With r2SCAN on HSE06 geometries, we obtain for B on Si's site next to N on Si's site in diamond cubic Si (Fd-3m) (charge -1, spin 1/2, about C3v symmetry) (remark: sensitive to the k-mesh) a total net spin on boron atoms of 0.40 electrons, a total net spin on nitrogen atoms of 0.03 electrons and a total net spin on silicon atoms of 0.57 electrons.